DFT results

| Crystal | Case | Functional | Remark | two-body interaction energy at 1.2 Å separation [eV] | two-body interaction energy at 1.3 Å separation [eV] | two-body interaction energy at 1.4 Å separation [eV] | two-body interaction energy at 1.5 Å separation [eV] | two-body interaction energy at 1.6 Å separation [eV] | two-body interaction energy at 1.8 Å separation [eV] |
|---|---|---|---|---|---|---|---|---|---|
| pair of neutral S and Sn atoms in vacuum | lowest electronic state found, relative to the separated-atom limit | scalar-relativistic r2SCAN | not checked against measurements | 54.18 | 35.08 | 21.68 | 12.26 | 5.745 | -1.552 |